Within SevenNet-0 (machine-learned potential), PbCoF4 (C2/m) is found to have a Voigt–Reuss–Hill shear modulus of 18.43 GPa, a VRH Young's modulus of 47.27 GPa, an isotropic Poisson ratio (VRH) of 0.282, a longitudinal wave speed cL in a polycrystal of 3.194 km/s, a polycrystalline shear wave velocity of 1.760 km/s and a Debye temperature from elastic constants of 232.2 K.
Within PET-OMat-S (machine-learned potential), NbMoRuCu (F-43m) is found to have a Voigt–Reuss–Hill shear modulus of 46.41 GPa, a VRH Young's modulus of 129.2 GPa, a C11 of 215.2 GPa, a C12 of 189.6 GPa, a C44 of 101.5 GPa and an isotropic Poisson ratio (VRH) of 0.391.